Calculated properties

Q: What does DFT (r2SCAN) give for Zr3Pd4Sb4 in I-42m?
A: The ΔH$_{f}$ is -0.84 eV/atom.

Q: What does MACE-MPA-0 (machine-learned potential) give for Ca$_{2}$NiCd$_{3}$Ga$_{4}$ in P-4m2?
A: The ΔH$_{f}$ is -0.25 eV/atom.

Q: What does OFR2 give for In5Au2SnSb in Imm2?
A: The ΔH$_{f}$ is -0.12 eV/atom.

Q: What does SCAN give for PdGeS$_{3}$ in C2/m (remark: doubtful: it includes the strain energy of another functional's geometry)?
A: The ΔH$_{f}$ is -0.45 eV/atom.

Q: What does DFT (r2SCAN) give for BaV$_{4}$O$_{6}$ in P4/mmm?
A: The ΔH$_{f}$ is -2.62 eV/atom.

Q: What does hybrid DFT (HSE06) give for SrNi$_{2}$SiGe in I4mm?
A: The ΔH$_{f}$ is -0.50 eV/atom.

Q: What does DFT-LDA give for Mg$_{5}$MnPt$_{6}$ in Immm (remark: not the ground state; doubtful: it includes the strain energy of another functional's geometry)?
A: The ΔH$_{f}$ is -0.72 eV/atom.

Task: estimate the DFT (PBEsol) result for HfIrAu in Cmcm.
Answer: ΔH$_{f}$ -0.60 eV/atom

Q: What does DFT (PBEsol) give for BaRhF$_{6}$ in R-3m?
A: The ΔH$_{f}$ is -2.51 eV/atom.

Q: What does DFT (PBEsol) give for Li7Ni2 in P-31m?
A: The ΔH$_{f}$ is 0.11 eV/atom.

Task: estimate the MACE-MPA-0 (machine-learned potential) result for Zn3Hg3S4Te2 in P3m1.
Answer: ΔH$_{f}$ -0.34 eV/atom

Q: What does DFT (PBEsol) give for LaYRe2CSi2 in Cm?
A: The ΔH$_{f}$ is -0.60 eV/atom.

Task: estimate the DFT (PBEsol) result for K2AgYb3S6 in C2/m.
Answer: ΔH$_{f}$ -1.43 eV/atom

Task: estimate the DFT (PBEsol) result for La$_{3}$Rh$_{2}$ZnGa$_{2}$ in Imm2.
Answer: ΔH$_{f}$ -0.58 eV/atom

Task: estimate the PET-OMat-S+D3(BJ) (machine-learned potential) result for GaBr2I in C2/m.
Answer: ΔH$_{f}$ -0.97 eV/atom

Task: estimate the WC result for PbGe$_{2}$SSe$_{2}$ in P3m1 (remark: doubtful: it includes the strain energy of another functional's geometry).
Answer: ΔH$_{f}$ -0.34 eV/atom

Q: What does DFT (r2SCAN) give for ordered Hf$_{2}$Fe$_{2}$IrRhAl$_{0.5}$In$_{1.5}$ in Fmm2?
A: The ΔH$_{f}$ is -0.45 eV/atom.

Q: What does hybrid DFT (HSE06) give for Ta2HfSiC4 in P3m1?
A: The ΔH$_{f}$ is -0.08 eV/atom.

Task: estimate the PET-OMAD-S (machine-learned potential) result for ordered In$_{0.5}$Ga$_{0.5}$P$_{0.75}$As$_{0.25}$ in P3m1.
Answer: ΔH$_{f}$ -0.24 eV/atom

Task: estimate the DFT-LDA result for Pb2SnTiO6 in P4mm (remark: doubtful: it includes the strain energy of another functional's geometry).
Answer: ΔH$_{f}$ -2.15 eV/atom

Task: estimate the hybrid DFT (HSE06) result for BiInCl$_{6}$ in R-3.
Answer: ΔH$_{f}$ -1.06 eV/atom

Task: estimate the DFT (r2SCAN) result for V$_{6}$WSi in Pm-3.
Answer: ΔH$_{f}$ -0.23 eV/atom

Task: estimate the hybrid DFT (HSE06) result for Ba2MnB2O6 in C2/m (spins ferromagnetic) (remark: doubtful: it includes the strain energy of another functional's geometry).
Answer: ΔH$_{f}$ -2.74 eV/atom

Task: estimate the DFT (r2SCAN) result for TaW$_{2}$Mo$_{3}$Co$_{7}$ in R3m.
Answer: ΔH$_{f}$ 0.05 eV/atom

Q: What does hybrid DFT (HSE06) give for MgNbO$_{3}$ in Cmcm (remark: doubtful: it includes the strain energy of another functional's geometry)?
A: The ΔH$_{f}$ is -2.65 eV/atom.

Q: What does MACE-MPA-0 (machine-learned potential) give for ordered Cd$_{0.25}$Hg$_{0.75}$S in P-43m?
A: The ΔH$_{f}$ is -0.26 eV/atom.

Q: What does DFT-LDA give for Co$_{5}$CuAl$_{4}$ in P4/mmm (remark: doubtful: it includes the strain energy of another functional's geometry)?
A: The ΔH$_{f}$ is -0.49 eV/atom.

Task: estimate the hybrid DFT (HSE06) result for Re$_{3}$Se$_{2}$Te$_{4}$ in P-6m2 (remark: doubtful: it includes the strain energy of another functional's geometry).
Answer: ΔH$_{f}$ 0.06 eV/atom

Q: What does DFT (r2SCAN) give for AuInGeSe4 in I-4?
A: The ΔH$_{f}$ is -0.37 eV/atom.

Task: estimate the MACE-MPA-0 (machine-learned potential) result for Nb$_{3}$TiSi$_{2}$Sn$_{2}$ in P-3m1 (P-3m1 order with 20% unlike pairs).
Answer: ΔH$_{f}$ -0.26 eV/atom

Task: estimate the BEEF-vdW result for Ga2SiO in I-42d.
Answer: ΔH$_{f}$ -0.54 eV/atom

Task: estimate the DFT (r2SCAN) result for VInF$_{3}$ in Pm-3m.
Answer: ΔH$_{f}$ -2.53 eV/atom